DFT results

Compound & Space group & Case & Method & Remark & Result \\
\hline
TiNbMn3Al & P63mc & double counting: fixed, bands: r2scan, kelvin: 600 & r2SCAN+DMFT at 600 K with a fixed double counting, paramagnetic & - & DMFT spectral gap in the paramagnetic state 0.0 eV; largest screened local moment along one axis from paramagnetic DMFT 0.72 Bohr magnetons; maximum instantaneous local moment along a single axis (DMFT) 2.14 Bohr magnetons \\
FeGaN2 & I-42d & - & HSE06 & - & theoretical energy gap 3.14 eV \\
germanium disulfide & Cmcm & (201) surface & r2SCAN & perhaps lowered by a distortion & surface energy 0.06 J/m² \\
Hg3BeS4 & R-3 & - & r2SCAN+rVV10 & - & theoretical energy gap 0.00 eV \\
Ni2InAlO5 & P-1 & - & r2SCAN+U & - & site magnetic moment (max.) 1.71 Bohr magnetons; spontaneous magnetization 0.00 T; FM stabilisation energy against the most favourable competing order -37 meV per magnetic atom \\
MnFeO3 & C2/m & - & r2SCAN+U & - & net magnetization 0.00 μB per atom \\
YBiIrSe5 & C2/m & - & r2SCAN+rVV10 & - & formation energy per atom -0.87 eV/atom \\
ScTi2Se6 & P-31m & element: Mg & r2SCAN+rVV10 & - & average binding energy E_b of Mg inserted into the lattice voids 2.67 eV; average Mg insertion potential vs. Mg metal 1.34 V; relative volume change on filling with magnesium 9.4 %; moles of Mg atoms taken up per mole of host formula units 1; E_hull of the Mg-filled phase (that phase excluded from the hull) 36 meV/atom \\
NbVSe8 & P422 & (110) surface & r2SCAN & - & surface energy 0.00 J/m² \\
MgScTi3V3N8 & R-3m & double counting: fixed, bands: r2scan, kelvin: 600 & r2SCAN+DMFT at 600 K with a fixed double counting & - & minimum of the magnetic-ion character at the VBM and at the CBM (DMFT, 0 if gapless or if the gap is set by a wide band) 0.00 % \\
MgZnS2 & I-42d & (103) surface & r2SCAN & - & surface energy 0.74 J/m² \\
Fe2HfO5 & P-1 & - & r2SCAN+U & - & volume 12.1 A^3/atom \\
Al2NbWO4Cl8 & C2/m & - & r2SCAN+U+rVV10 & the magnetic order is undecided & site magnetic moment (max.) 0.40 Bohr magnetons; spontaneous magnetization 0.04 T; FM stabilisation energy against the most favourable competing order 0.0 meV per magnetic atom \\
silver gallium sulfide & P2/m & (100) surface & r2SCAN & - & VBM depth below vacuum 5.37 eV \\
Co2PdTe2 & I4/mmm & - & r2SCAN & - & density 8.55 g/cm³; decomposition energy ΔE_d (compound minus competing phases) 402 meV/atom; crystal binding energy relative to isolated atoms 3.42 eV/atom; electronic DOS g(E_F) 0.60 per eV per atom \\
Lu2SnO4 & P-1 & - & r2SCAN+rVV10 & - & formation energy per atom -3.11 eV/atom \\